DFT results

* Au₃Ir₂Ti₃ (P6̄2m): r²SCAN theoretical band gap 0.00 eV
* C₁₂H₁₁ClN₂O₃ (P2₁): r2SCAN+rVV10 energy above hull 304 meV/atom, cohesive energy 4.95 eV/atom, density 1.56 g/cm³
* Ni₁₅Mn₄Ge (P4/mmm): r²SCAN magnetic moment 1.15 μB per atom
* Zn₂Na₂Si₂O₇ (Ama2): r²SCAN bulk over shear modulus 1.72, longitudinal sound speed 5.91 km/s, transverse sound speed 3.39 km/s, mean sound speed 3.76 km/s, Debye temperature 485 K, minimum lattice thermal conductivity 1.3 W/(m K)
* Sn₂InMgSr (I4̄m2): r²SCAN electrons per atom (filled shells, Sn 5p) 3.4, band centre from the Fermi level (filled shells, Sn 5p) -2.53 eV
* IrRhBa₂N₂ (Pmmm): r²SCAN theoretical band gap 0.00 eV
* RbCu2H3 (Cmcm): r²SCAN energy above hull 37 meV/atom, cohesive energy 2.68 eV/atom, density 3.80 g/cm³
* HfMnNaS₄ (Cm): r²SCAN nearest neighbours (Mn–S) 2.42 Å, nearest neighbours (Hf–S) 2.48 Å, nearest neighbours (Na–S) 2.83 Å
* Pt2Cu (Pnma): r²SCAN electrons per atom (filled shells, Pt 5d) 9.0, band centre from the Fermi level (filled shells, Pt 5d) -3.42 eV, electrons per atom (filled shells, Cu 3d) 9.8, band centre from the Fermi level (filled shells, Cu 3d) -2.25 eV
* Cu₂FeV₃P₆O₂₄ (P1): r2SCAN+U electrons per atom (filled shells, P 3p) 1.0, band centre from the Fermi level (filled shells, P 3p) -7.02 eV, electrons per atom (filled shells, O 2p) 5.0, band centre from the Fermi level (filled shells, O 2p) -4.83 eV
* CuPd₄La₂Si₃ (P4̄m2): r²SCAN reflectance (450 nm) 48 %, reflectance (550 nm) 45 %, reflectance (633 nm) 49 %, reflectance (650 nm) 51 %
* LaBa₂Se₃ (P3̄m1): r2SCAN+rVV10 formation energy -2.33 eV per atom
* Sn₃Ga₈In₃ (Immm): r²SCAN nearest neighbours (Ga–Ga) 2.53 Å, nearest neighbours (Ga–Sn) 2.96 Å, nearest neighbours (In–Ga) 3.07 Å, nearest neighbours (In–Sn) 3.21 Å
* La3Np2O10 (P-1): r2SCAN+U volume 14.3 Å³ per atom
* Co2Pt3Zn (P4/mmm): r²SCAN mean Bader charge (Co) 0.61 e, mean Bader charge (Pt) -0.61 e, mean Bader charge (Zn) 0.62 e
* Zn₄Ag₇Cu (P1̄): r²SCAN plasma frequency 7.57 eV, rms Fermi velocity 11.7 ×10⁵ m/s, resistivity times mean free path 10.5 ×10⁻¹⁶ Ω m², lowest plasma frequency 7.07 eV, highest plasma frequency 7.93 eV, resistivity times mean free path along best axis 9.40 ×10⁻¹⁶ Ω m²